Calculated properties

amorphous In-Ga mixed oxide with a molar In-to-Ga ratio of 1:1, O atom (bonded to 1 In and 2 Ga at 1.84 to 2.32 Å), defect-free quenched configuration #3 / HSE06 on r2SCAN geometries (remark: such values missed their lab check; a learned potential made the glass) / ¹⁷O quadrupolar coupling constant C_Q 5.51 MHz
Br atom adsorbed on the Hf/N-terminated (100) surface of HfN / RPBE//rev-vdW-DF2 (remark: the same calculation in rev-vdW-DF2 missed its lab check; the program warned about an electronic state) / adsorption energy, with more negative values meaning stronger binding -3.93 eV / E_f (vs. HBr(g), H₂(g)) -2.34 eV
fcc Rh(001) / 4 atomic planes of rock-salt TiN(001) / fcc Rh(001) junction, films in order from the bottom, supercell of 5/4/5 surface cells, strained ≤ 0.3% to match, close-packed rows of each film at 27° then 27° to those of the film below / r2SCAN + Landauer transport (remark: this method missed its lab check on sharp joins of pure metals; an idealized interface; it has moments that may be an artifact) / area-specific resistance 2.55 fΩ m² / mean electron reflectivity 85.9 % / area-normalized Landauer conductance 0.3367 ×10¹⁵ S/m²
regular Si-O bond near the interface of SiO2 on Si0.75Ge0.25(001) strained to Si, 0.6 Å into the Si0.75Ge0.25 from interface 1, total charge 0, reaction: Si-O + H2 → Si-H + H-O / RPBE + transition-state theory with a kT/h prefactor (remark: one path at one site in one model; the reactants have a lower arrangement; not checked against measurements) / order of magnitude, log10(k/s⁻¹), of the forward rate with zero-point vibrational energy correction at 125 °C -15.1 / order of magnitude, log10(k/s⁻¹), of the forward rate with zero-point vibrational energy correction at 400 °C -3.4
Cu(111) (clean surface), Cl atom (bonded to B) of intact adsorbed BCl2, 1.14 nm⁻² coverage / r2SCAN ΔSCF on r2SCAN+rVV10 geometries (remark: its lab check passed, but had no case like this) / Cl 2p3/2 core-level binding energy (CLBE, Fermi-level reference, aligned to one measured peak) 199.06 eV
a-InGaZnO (In:Ga:Zn = 1:2:1), H atom (neighbours Zn at 1.61 Å (which has 2 O), Ga at 1.96 Å (5 O); nearest O at 2.52 and 2.57 Å) at an O vacancy holding two H (charge 0; as two H on metals; the missing O was bonded to 1 Ga and 3 Zn; nearest metals Zn at 1.7 Å, Zn at 1.9 Å, Zn at 1.9 Å, Ga at 2.4 Å and In at 3.5 Å) / HSE06 on r2SCAN geometries (remark: such values missed their lab check, which had only other elements; a learned potential made the glass; includes a lasting rearrangement of the glass) / ²H C_Q 0.061 MHz / asymmetry parameter η of the electric field gradient tensor 0.20
rutile TiO₂ supercell (8 formula units) containing 1 oxygen vacancy and 2 La substituting for Ti, lowest-energy config. found, film: (001), biaxial strain: 0%, SG P1, axes: ideal rutile with a ≤ b, single domain, const. strain, T = 0 K / DFT-PBEsol (remark: the same calculation in r2SCAN+rVV10 missed its lab check; the rutile cell is partly reconstructed; undoped rutile TiO2 comes out much too soft) / orientationally averaged static dielectric constant 27.2 / out-of-plane static dielectric constant 33.4 / total (electronic + ionic) dielectric constant along a 23.6 / εb(0) 24.3 / static dielectric constant along c 33.7
(100) germanium with a 2×1 dimer reconstruction and every dimer atom singly Br-terminated, etch step (*Ge)2GeBr2 → the surface without it + GeBr2(g) (GeBr2 leaving; once the site has reacted with 1 Br2), A_cell = 1.28 nm² / r2SCAN+rVV10 (remark: this method missed its lab check on desorption; includes the strain of a crowded layer) / reaction energy (products separated) 0.45 eV
cubic ceric oxide, titanium incorporated on the cerium sublattice (Ti(Ce)) / DD-RSH-CAM (remark: this method missed its lab check on levels) / full width at half maximum of the emission band at 300 K for electron capture at charge +3 0.86 eV
gas-phase reaction Pt(PMe3)2 → Pt(PMe3) + PMe3 / a collision-limit estimate on ωB97M-V//PBE0-D3(BJ) (remark: not checked against measurements) / log10 k∞ (s⁻¹), upper bound, 200 °C -4.9 / log10 k∞ (s⁻¹), upper bound, 300 °C -0.8 / log10 k∞ (s⁻¹), upper bound, 400 °C 2.1
beta-trisilicon tetranitride in P6₃/m, chromium incorporated on the silicon sublattice (Cr(Si)), charge +1, spin 1/2, about Cs symmetry, nucleus: N with 2 Si at 1.76 Å and 1 Cr at 1.79 Å, 1.79 Å from the atom with the most spin / hybrid DFT (HSE06) / site-projected net spin of p character (PAW sphere) 0.013 electrons
beta-Ga2O3 in C2/m, vacancy of Ga next to interstitial H, charge -1, spin 1/2, on the Ga site with 4 O at a mean 1.84 Å, about Cs symmetry, nucleus: O with 4 Ga at 1.87 to 2.09 Å, 2.74 Å from the atom with the most spin, mean of 2 alike / r2SCAN on HSE06 geometries (remark: in a test radical the isotropic part was over 25% off the all-electron value) / a_iso(¹⁷O) -5.24 MHz / ¹⁷O anisotropic HFCC A_aniso (A∥ = A_iso + 2A_aniso) -5.91 MHz
elemental ruthenium (Ru) in P6₃/mmc, randomly distributed H interstitials, N_defects/N_sites = 12.0/100, static ions, directional average / LDA + Kubo-Greenwood on PBEsol geometries (remark: not checked against measurements) / residual resistivity ρ0 3.3 uOhm cm / concentration-normalised residual resistivity of the defects 0.28 μΩ cm per % of sites
the gas-phase dissociation AlH2Et → AlHEt + H / ωB97M-V//ωB97X-D3(BJ) (remark: not checked against measurements) / 0 K bond dissociation energy 3.66 eV
hydroxylated rutile SnO2(110), with 4.7 terminal OH and 4.7 bridging OH per nm², after replacing 7.0 OH per nm² by F, 1.29 nm² slab cell / r2SCAN+rVV10 (remark: sensitive to the slab's thickness) / number of cleaved back bonds in the supercell 0.0
(101̄4)[12̄10] symmetric tilt GB in hcp Os / r2SCAN + Landauer transport (remark: this method missed its lab check; may not be converged) / area-specific resistance 0.811 fΩ m² / mean electron reflectivity 54.7 % / area-normalized Landauer conductance 0.6742 ×10¹⁵ S/m²
conversion of singlet octahedral [TiF₅(H₂O)]⁻ to singlet trigonal bipyramidal [TiF₅]⁻ in aqueous solution, equation balanced using liquid H2O / LC-ωPBE-D3(BJ)/SMD//B3LYP-D4 with no outer waters (remark: not checked against measurements) / standard ΔG at 25 °C 5.4 kJ/mol
hydroxylated monoclinic ZrO2(-111), with 4.5 bridging OH per nm², carrying the product of O-H* + Ru(tmm)(CO)3 → O-Ru(CO)3(tmm·H)*, reaction Ru(CO)3(tmm·H)* + H2 → RuH(CO)3(tmm·H)* + H* (with that H on an atom that held the fragment), 1.33 nm² cell / r2SCAN+rVV10 (remark: the reference surface relaxed to a lower form; the surface rearranged as it relaxed) / bond distance of the new H-O bond in the final state 0.97 angstrom / bond distance of the new Ru-H bond in the final state 1.63 angstrom
an isolated pair of neutral Ba and Ir atoms, lowest electronic state found, classical scattering by the repulsive part of the potential, by centre-of-mass energy / scalar-relativistic MP2 (remark: not checked against measurements; less sure, as one determinant describes the pair poorly; far from CCSD(T), as second order isn't enough) / MTCS at 1000 eV 2.26 Å² / MTCS at 3000 eV 1.27 Å²
polar orthorhombic (Pca21) HfO2 with Sc on 6.25% of the cation sites and compensating vacancies on 1.56% of the O sites, (001) film at -3% biaxial strain, one quasi-random Hf30Sc2O63 cell, uniform polarization reversal with oxygen crossing the cation planes, through Pbcm / DFT (r2SCAN) (remark: not checked against measurements) / polarization reversal barrier 132.8 meV per formula unit / total energy change on polarization reversal with the dopant configuration frozen 1.6 meV per formula unit / spontaneous polarization Ps (half the switched charge along c) 66.9 μC/cm2
Ta2C in P-3m1, H migration by the interstitial mechanism, at the highest saddle for diffusion within the (001) plane, H next to 3 Ta / DFT (r2SCAN) (remark: rough, from a coarse k-mesh) / Ω_rel 2.4 Å^3
surface reaction HfCl₂(ads) + H(ads) → HfCl(ads) + HCl(ads) on Si-terminated HfSi(210) (lattice parameters b < c < a) / RPBE//rev-vdW-DF2 (remark: freeing the products takes more than this barrier; the saddle is mainly another motion than the bond's breaking; a reactant or product has no intact minimum) / ETS − EIS, with the reactants adsorbed separately as the initial state 2.59 eV
gaseous Pt(O2CH), name: (formato)platinum / CCSD(T)//ωB97X-D3(BJ) (remark: not checked against measurements; lacks the spin-orbit correction) / vertical ionization energy 9.15 eV
tetragonal (P42/nmc) Hf0.5Zr0.5O2 with Eu on 18.8% of the cation sites and compensating vacancies on 4.69% of the O sites, stress-free, one quasi-random Hf13Zr13Eu6O61 cell / r2SCAN+rVV10 (remark: not checked against measurements; the tetragonal cell is distorted, and is tetragonal only on average; nearer to cubic than to tetragonal) / shortest cell edge in the pseudocubic setting 5.148 angstrom / intermediate axis length of the pseudocubic unit cell 5.157 angstrom / long-axis lattice parameter of the pseudocubic cell 5.159 angstrom
elemental silicon (Si) in Fd3̄m, Si primary knock-on atom (PKA), primary knock-on atom with 4 bonds to Si, directed along [0.72 1 0.27], 24° from head-on with a bonded neighbor, aimed 1.0 Å wide of the Si atom 2.1 Å ahead, 144-atom system at 0 K / r2SCAN molecular dynamics / max. KE of any other atom (E_PKA = 6.91 eV) 3.1 eV / max. KE of any other atom (E_PKA = 8.29 eV) 3.5 eV / max. KE of any other atom (E_PKA = 9.95 eV) 4.2 eV / max. KE of any other atom (E_PKA = 11.9 eV) 5.1 eV / max. KE of any other atom (E_PKA = 14.3 eV) 6.1 eV / max. KE of any other atom (E_PKA = 17.2 eV) 7.2 eV
gaseous GeMe3(OAc), name: (acetato)trimethylgermane / binary-encounter-Bethe (BEB) theory on Hartree-Fock orbitals with an ωB97M-V threshold (remark: not checked against measurements) / σ_ion (total, electron impact, 10 eV) 0.0378 Å² / σ_ion (total, electron impact, 12 eV) 0.621 Å² / σ_ion (total, electron impact, 15 eV) 1.86 Å² / σ_ion (total, electron impact, 20 eV) 5.87 Å² / σ_ion (total, electron impact, 30 eV) 12.1 Å² / σ_ion (total, electron impact, 50 eV) 17.5 Å²
Cu adatom on Rh(100) / transition-state theory on r2SCAN+rVV10 (remark: this method missed its lab check on barriers; the program warned about an electronic state) / adatom hop rate per path along the easy diffusion direction at 25 °C 28 s⁻¹ / adatom hop rate per path along the easy diffusion direction at 100 °C 4700 s⁻¹ / adatom hop rate per path along the easy diffusion direction at 250 °C 1.6e+06 s⁻¹ / adatom hop rate per path along the easy diffusion direction at 400 °C 4.1e+07 s⁻¹
aqueous conversion of [Bi(NH3)(H2O)7]³⁺ (dodecahedral, singlet) to [Bi(NH3)(H2O)5]³⁺ (pentagonal pyramidal, singlet), equation balanced using liquid H2O / ωB97M-V/SMD//B3LYP-D4 with no outer waters (remark: not checked against measurements) / standard ΔG at 25 °C 12.0 kJ/mol
an adatom of W on free-standing monolayer 2H-WSe2 / r2SCAN+rVV10+SOC (remark: the same atoms are lower as another defect; such values missed their lab check) / ε(0/-) − Ev 1.16 eV / Ec − ε(0/-) 0.25 eV / position of the 0/-1 defect transition level relative to E_vac -3.93 eV / ε(-/2-) − Ev 1.87 eV / Ec − ε(-/2-) -0.45 eV / position of the -1/-2 defect transition level relative to E_vac -3.22 eV
isolated neutral Se–Br atom pair, lowest-energy electronic solution found, classical scattering integral over the repulsive part of the pair potential, energy as ECM / scalar-relativistic MP2 (remark: not checked against measurements) / MTCS at 100 eV 4.34 Å² / MTCS at 300 eV 2.64 Å² / MTCS at 1000 eV 1.43 Å²
perovskite SrTiO₃:Ca (5 Ca_Sr per 8 f.u.), one stress-free SQS supercell, Pm symmetry, apc ≤ bpc ≤ cpc / DFT-PBEsol (remark: the same calculation in PBEsol on the r2SCAN+rVV10 structure missed its lab check) / ion-clamped dielectric constant in the a direction 6.22 / high-frequency dielectric constant along b 6.06 / ε^∞_cc 6.14
YAl₃N₄ in Cm, boron incorporated on the yttrium sublattice (B(Y)), atomically ordered alloy / r2SCAN with HSE06 band edges / maximum stable charge state 2 e / q_min (lowest stable charge state) 0.00 e